DFT results

BH₄K₃ (P3m1) by r2SCAN+rVV10 => total magnetic moment per atom 0.00 μ_B/atom
half-Heusler BiPdZr by DFT-PBE => total magnetic moment per atom 0.00 μ_B/atom
HgMgPb (P4mm) by DFT-r2SCAN => total magnetic moment per atom 0.00 μ_B/atom
SrNiPbSn3 (Cmcm) by DFT-PBE => total magnetic moment per atom 0.00 μ_B/atom
Ba₂Bi₃Cd₂Hg (Cmcm) by r2SCAN+rVV10 => total magnetic moment per atom 0.00 μ_B/atom
GaNS2Cl6 (Imm2) by r2SCAN+D4 => total magnetic moment per atom 0.00 μ_B/atom
Ag₂Ra (P6/mmm) by DFT-r2SCAN => total magnetic moment per atom 0.00 μ_B/atom
WTcSb (F-43m) by DFT-r2SCAN => total magnetic moment per atom 0.00 μ_B/atom
Hf₂PbRaS₆ (R3) by r2SCAN+rVV10 => total magnetic moment per atom 0.00 μ_B/atom
PdAsSe (P213) by r2SCAN+rVV10 => total magnetic moment per atom 0.00 μ_B/atom
Au₂Cl₄Zn (I4̄) by r2SCAN+rVV10 => total magnetic moment per atom 0.00 μ_B/atom
Bi3ScO6 (R-3) by DFT-r2SCAN => total magnetic moment per atom 0.00 μ_B/atom
Ba₂F₆Zn (I4/m) by DFT-HSE06 => total magnetic moment per atom 0.00 μ_B/atom
Br₂P₂S (P2/c) by r2SCAN+D4 => total magnetic moment per atom 0.00 μ_B/atom
Ba₂NiSi₃ (P6̄2m) by DFT-r2SCAN => total magnetic moment per atom 0.00 μ_B/atom
Be₅Y (P6/mmm) by DFT-r2SCAN => total magnetic moment per atom 0.00 μ_B/atom